First-principles data

Q: What does B2GP-PLYP-D3(BJ)//ωB97X-D3(BJ) give for the gas-phase dissociative electron attachment e⁻ + CO(OH)2 → HOCO + OH⁻ (parent molecule: carbonic acid) (remark: not checked against measurements)?
A: The 0 K thermochemical threshold energy is 2.97 eV.

Q: What does PBE0-D3(BJ)//ωB97X-D3(BJ) give for the gas-phase dissociative ionization e⁻ + CuH(dmap) → CuH⁺ + dmap + 2 e⁻ (dmap: 1-dimethylamino-2-propoxo) (remark: not checked against measurements)?
A: The 0 K thermochemical threshold energy is 11.97 eV.

Task: estimate the ωB97M-V//ωB97X-D3(BJ) result for the gas-phase electron-impact dissociative ionization e + YCl3(PH3) → YCl3⁺ + PH3 + 2e (remark: not checked against measurements).
Answer: 0 K thermochemical threshold energy 11.41 eV

Task: estimate the PBE0-D3(BJ)//ωB97X-D3(BJ) result for the ionizing collision of an electron with a free MoHF2 molecule producing MoF2 + H⁺ + 2e (remark: not checked against measurements).
Answer: 0 K thermochemical threshold energy 16.23 eV

Q: What does r²SCAN-D4//ωB97X-D3(BJ) give for the gas-phase dissociative ionization e⁻ + Sc(OH)3 → Sc(OH)2 + OH⁺ + 2 e⁻ (remark: not checked against measurements)?
A: The 0 K thermochemical threshold energy is 18.32 eV.

Task: estimate the ωB97M-V//ωB97X-D3(BJ) result for the SeOF2⁺ + F + 2e⁻ channel in electron ionization of gaseous SeOF3 (remark: not checked against measurements).
Answer: 0 K thermochemical threshold energy 12.63 eV

Task: estimate the PBE0-D3(BJ)//ωB97X-D3(BJ) result for the gas-phase dissociative ionization e⁻ + CrO2Cl2 → CrO2Cl⁺ + Cl + 2 e⁻ (remark: not checked against measurements).
Answer: 0 K thermochemical threshold energy 13.63 eV

Q: What does r²SCAN-D4//ωB97X-D3(BJ) give for the gas-phase ion-pair formation e⁻ + RuF2(CO)2 → RuF2(CO)⁻ + CO⁺ + e⁻ (remark: not checked against measurements; a ground state's spin is unsure)?
A: The 0 K thermochemical threshold energy is 12.74 eV.